crystal & space group & case & method & remark & result \\
\hline
Hf2 Nb1 O8 Ti1 & #35 & +1.5% [001]/[100] shear strain & DFT-LDA & doubtful & near-Fermi-level density of states (DOS, window half-width ≈ 0.4 eV) 0.352 states/eV per atom; degree of spin polarisation around EF 35.84 % \\
Hf3 Se8 Ta2 Te2 & #156 & at p = 1 GPa & DFT (PBEsol) & - & near-Fermi-level density of states (DOS, window half-width ≈ 0.4 eV) 0.377 states/eV per atom \\
GeSi5C5Sn & Cm & +3.6% shear strain between [100] and [010] & DFT (PBE) & - & near-Fermi-level density of states (DOS, window half-width ≈ 0.4 eV) 0.089 states/eV per atom \\
WMoRh3Al7 & P312 & - & DFT (PBE) & doubtful & near-Fermi-level density of states (DOS, window half-width ≈ 0.4 eV) 0.649 states/eV per atom \\
Ag1 Al6 Co3 Ni2 & #164 & - & DFT (PBEsol) & - & near-Fermi-level density of states (DOS, window half-width ≈ 0.4 eV) 0.616 states/eV per atom \\
Co5 Rh1 & #25 & - & DFT-LDA & - & near-Fermi-level density of states (DOS, window half-width ≈ 0.4 eV) 1.212 states/eV per atom; degree of spin polarisation around EF -27.16 %; maximum spin magnetic moment on a single atom 1.790 μB \\
Cu2 Mg5 O7 & #12 & - & r2SCAN meta-GGA & - & near-Fermi-level density of states (DOS, window half-width ≈ 0.4 eV) 0.148 states/eV per atom; degree of spin polarisation around EF -86.77 %; maximum spin magnetic moment on a single atom 0.649 μB \\
Cr2CN & R-3m & spins alternating (0001) planes & DFT (PBEsol) & doubtful & near-Fermi-level density of states (DOS, window half-width ≈ 0.4 eV) 0.884 states/eV per atom \\
Al1 Te4 V1 & - & sheet & DFT (PBEsol) & - & near-Fermi-level density of states (DOS, window half-width ≈ 0.4 eV) 0.560 states/eV per atom; maximum spin magnetic moment on a single atom 1.093 μB \\
V2TaMoS8 & P-6m2 & +2.25% biaxial strain in the (0001) plane, other dimensions held & DFT (PBEsol) & - & near-Fermi-level density of states (DOS, window half-width ≈ 0.4 eV) 0.415 states/eV per atom; degree of spin polarisation around EF -19.58 %; maximum spin magnetic moment on a single atom 0.994 μB \\
Ge2SbInTe5 & P3m1 & - & r²SCAN+rVV10+SOC & - & near-Fermi-level density of states (DOS, window half-width ≈ 0.4 eV) 0.246 states/eV per atom \\
Co1 Ni1 Ru2 Si8 & #99 & at p = 3 GPa & DFT (PBE) & - & near-Fermi-level density of states (DOS, window half-width ≈ 0.4 eV) 0.402 states/eV per atom \\
filled skutterudite SrFe4Sb12 & - & - & RPBE & doubtful & near-Fermi-level density of states (DOS, window half-width ≈ 0.4 eV) 0.505 states/eV per atom; degree of spin polarisation around EF -72.32 % \\
C2 Si1 Ta1 V2 & #156 & - & DFT (PBEsol) & - & near-Fermi-level density of states (DOS, window half-width ≈ 0.4 eV) 0.635 states/eV per atom \\
VO2(B) & #12 & +3.6% [010]/[001] shear strain & DFT (PBE) & - & near-Fermi-level density of states (DOS, window half-width ≈ 0.4 eV) 0.384 states/eV per atom; degree of spin polarisation around EF 95.17 %; maximum spin magnetic moment on a single atom 1.269 μB \\
Al8 Cu6 Ir1 Ru1 & #65 & under uniaxial strain of +1% in the [100] direction & DFT (PBEsol) & - & near-Fermi-level density of states (DOS, window half-width ≈ 0.4 eV) 0.305 states/eV per atom \\